Computed values

According to r2SCAN, Y3ScIn [Cmcm] has a magnitude of the In quadrupole coupling constant of 47.1 MHz and a highest pure quadrupole resonance frequency of indium of 7.71 MHz.
According to r2SCAN, trigonal YLi2NaSb2 [#164] has a magnitude of the Sb quadrupole coupling constant of 15.5 MHz and a highest pure quadrupole resonance frequency of antimony of 4.65 MHz.
According to r2SCAN, tetragonal RhMn2S4 [#91] has a formation energy from the elements of -0.9 eV/atom.
At the r2SCAN level, tetragonal Ga4InIrLa [#123] shows a magnitude of the In quadrupole coupling constant of 111 MHz, a highest pure quadrupole resonance frequency of indium of 18.4 MHz, an EFG tensor eigenvalue Vzz for Ga of 15.5 ×10²¹ V/m², an EFG asymmetry (Ga) of 0.31, a magnitude of the Ga quadrupole coupling constant of 64.0 MHz and a highest pure quadrupole resonance frequency of gallium of 32.5 MHz.
According to r2SCAN, Zr6PdSn2 [P-62m] has a width of the hyperbolic frequency range of 0.00 eV and an absorptive part ε2 of the interband dielectric function averaged from 800 to 2500 nm of 30.
According to r2SCAN shifted to the HSE06 gap, monoclinic Mg3Cu2Si4O14 [#15] has a RI (long-wavelength limit) of 1.88, an ion-clamped dielectric constant of 3.53, a n(589 nm) of 2.02, a zero-frequency electronic birefringence Δn(0) of 0.137, a Δn(589 nm) of 0.186 and an E_onset (direct absorption, α = 1/μm) of 2.22 eV.
According to r2SCAN, cubic Zr7Sc [#225] has a NN Sc–Zr separation of 3.21 Å and a Zr–Zr nearest-neighbor distance of 3.21 Å.
According to r2SCAN, orthorhombic Al5Ga3Ca2 [#72] has an interband contribution to ε2 at 0.5 eV of 30, an interband contribution to ε2 at 0.75 eV of 36, an interband contribution to ε2 at 1 eV of 22, an interband contribution to ε2 at 1.25 eV of 25, an interband contribution to ε2 at 1.5 eV of 27 and an interband contribution to ε2 at 2 eV of 32.
According to r2SCAN, rhombohedral NpHO [#166] has an EFG tensor eigenvalue Vzz for O of 0.60 ×10²¹ V/m², an EFG asymmetry (O) of 0.77, a magnitude of the O quadrupole coupling constant of 0.370 MHz, a highest pure quadrupole resonance frequency of oxygen of 0.102 MHz, an EFG tensor eigenvalue Vzz for H of 0.131 ×10²¹ V/m² and an EFG asymmetry (H) of 0.69.
At the r2SCAN level, hexagonal Au3Co2Ti3 [#189] shows a single-crystal elastic constant C11 of 289 GPa, a single-crystal elastic constant C12 of 124 GPa, a single-crystal elastic constant C13 of 95.7 GPa, a single-crystal elastic constant C33 of 224 GPa and a single-crystal elastic constant C44 of 62.6 GPa.
At the HSE06 level, orthorhombic In2ZnO4 [#62] shows a calculated E_gap of 2.3 eV.
According to r2SCAN+rVV10 shifted to the HSE06 gap, C24H26N4O14 [P-1] has a RI (long-wavelength limit) of 1.74, an ion-clamped dielectric constant of 3.04, a n(589 nm) of 1.79, a zero-frequency electronic birefringence Δn(0) of 0.333, a Δn(589 nm) of 0.388 and an Abbe's number of 18.
At the r2SCAN level, hexagonal Bi3Sc5S [#193] shows a total spin magnetization with SOC of 0.91 μB per formula unit.
According to r2SCAN, monoclinic Sn6PtSb [#12] has a NN Pt–Sn separation of 2.65 Å, a Sn–Sn nearest-neighbor distance of 2.91 Å and a NN Sn–Sb separation of 3.00 Å.
According to r2SCAN, orthorhombic MnNdSi2 [#63] (remark: 4f moments left out) has a d ln μ/d ln V of the magnetic moment μ of 1.33 and a bulk modulus of 83.3 GPa.
At the r2SCAN level, monoclinic GaCr4V [#12] shows an EFG tensor eigenvalue Vzz for V of 3.77 ×10²¹ V/m², an EFG asymmetry (V) of 0.57, a magnitude of the V quadrupole coupling constant of 4.74 MHz, a highest pure quadrupole resonance frequency of vanadium of 0.981 MHz, an EFG tensor eigenvalue Vzz for Ga of 3.50 ×10²¹ V/m² and an EFG asymmetry (Ga) of 0.57.
At the r2SCAN+rVV10 level, TmYAg2Te4 [Cmm2] shows a mean atomic volume of 29 Å^3/atom.
According to r2SCAN, monoclinic Sr2CmNbO6 [#14] has an electron effective mass of 1.20 m_0.
At the r2SCAN level, shandite-type Ni3Sn2S2 [R-3m] shows a bare Drude plasma energy of 3.35 eV, a lowest unscreened intraband plasma energy over electric-field directions of 2.45 eV, a lowest-energy plasmon of 18.47 eV, a plasmonic quality factor −ε1/ε2 at 633 nm of 0.09, a solar-weighted absorptance of an optically thick sample of 47 % and a luminous transmittance T_lum for a 10 nm thin film of 34 %.
According to r2SCAN, SrCuF6 [R-3m] has an EFG tensor eigenvalue Vzz for Sr of -2.05 ×10²¹ V/m², an EFG asymmetry (Sr) of 0.00, a magnitude of the Sr quadrupole coupling constant of 15.1 MHz, a highest pure quadrupole resonance frequency of strontium of 2.52 MHz, an EFG tensor eigenvalue Vzz for Cu of 0.25 ×10²¹ V/m² and an EFG asymmetry (Cu) of 0.00.
At the r2SCAN level, tetragonal Au4LaGe2 [#136] shows a NN Au–Ge separation of 2.56 Å and a NN La–Ge separation of 3.16 Å.
At the r2SCAN level, orthorhombic AuY4Se3 [#65] shows a DOS at EF of 0.56 per eV per atom.
At the r2SCAN level, hexagonal Ga3RuSc3Ge2 [#189] shows a lightness (L*) of 75, a redness (a*) of 2, a CIE b* of -5 and a CIE 1976 a,b chroma of 5.
At the r2SCAN level, tetragonal SnAuMg2Sr [#107] shows an average Sr Bader charge of 1.40 e, an average Mg Bader charge of 1.45 e, an average Au Bader charge of -2.28 e and an average Sn Bader charge of -2.03 e.